DFT results

According to LDA, Mg₂B₂O (space group R3̄m, no. 166) has a magnetic moment of 0.00 μ_B/atom.
According to r2SCAN, LaCu₄P₃ (space group P4/nmm, no. 129) has a magnetic moment of 0.00 μ_B/atom.
At the HSE06 level, HfZrCl₈ (space group P2, no. 3) shows a calculated min. direct gap of 4.85 eV and a calculated SOC-corrected band gap of 4.82 eV.
At the r2SCAN level, GaSn₃Sb₄ (space group Pm3̄m, no. 221) shows a cell volume per atom of 27.7 Å³ per atom.
At the HSE06 level, Mg5Hf2N6 (space group C222) shows a cell volume per atom of 13.2 Å³ per atom.
At the r2SCAN level, PdHgTl₂ (space group P4₂/mnm, no. 136) shows a magnetic moment of 0.00 μ_B/atom.
According to HSE06+D3, CuHgTeI (space group Pmma, no. 51) has an electronic dielectric constant of 7.01, a frequency of the softest optical mode at the Brillouin-zone center of 25 1/cm and a maximum phonon frequency ω_max at Γ (with NAC) of 204 1/cm.
At the r2SCAN level, the (0001) surface of CaZr2N3 (space group P-3m1) shows a work function φ of 3.25 eV.
According to a device simulation on DFT inputs, In3As2P (space group Cmc21) (wavelength: 850, thickness: 1500, diameter: 30, bias: 3, gap: HSE06, bands: hse06, hole mobility: 200) (remark: with an input set by hand) has a hole drift mobility in the photodiode of 200.0 cm² V⁻¹ s⁻¹.
According to r2SCAN+U, Rh₁₁VO₁₈ (space group P3, no. 143) has a frequency of the softest optical mode at the Brillouin-zone center of 102 1/cm.
According to r2SCAN, orthorhombic zinc silicon nitride (temperature: 300) has a maximum directional lattice thermal conductivity at 300 K from the Boltzmann transport equation with r2SCAN of 59.75 W/mK, a directionally averaged lattice thermal conductivity κl at 300 K for a monoisotopic composition (Peierls–Boltzmann equation, r2SCAN) of 57.41 W/mK, a Γ_4ph/Γ_total of heat-carrying phonons at 300 K (r2SCAN, BTE) of 3.8 %, a phonon mean-free-path at a normalised accumulated thermal conductivity of 0.5 at 300 K (Peierls–Boltzmann equation, r²SCAN) of 755.1 nm, a lattice thermal conductivity along the a axis at 300 K from the Boltzmann transport equation with r2SCAN of 51.23 W/mK and a phonon thermal conductivity along b at 300 K from r²SCAN Boltzmann transport calculations of 55.53 W/mK.
According to PBEsol, LaTe₂S (space group Cmcm, no. 63) has a magnetic moment of 0.00 μ_B/atom.
At the HSE06 level, CuGaGeSiAsP₃ (space group P1, no. 1) shows a calculated electronic band gap of 1.42 eV.
According to DD-RSH-CAM with spin-orbit coupling, NaSi2As3 (space group Cc) has a calculated electronic band gap of 1.05 eV.
At the r2SCAN level, the (100) surface of RbBiO3 (space group Pm-3m) shows a surface energy σ of 0.65 J m-2.
According to r2SCAN+rVV10 with independent particles and HSE06's gap, at long wavelengths, Ag₂In₂Te₃S (space group C2, no. 5) has an independent-particle birefringence Δn in the long-wavelength limit of 0.025 and a zero-frequency IPA refractive index n(0) of 2.90.